DFT-PBEsol run on RuNiCo4 [No. 12] finished: formation energy from the elements = 0.4 eV/atom
DFT-HSE06 run on Sc2O3 [No. 12], shear strain of +3.6% between the [001] and [010] directions finished: calculated minimum vertical band gap = 5.708 eV [measured: unstrained Sc2O3 (Ia-3): band gap = 6.0 eV (approximate)]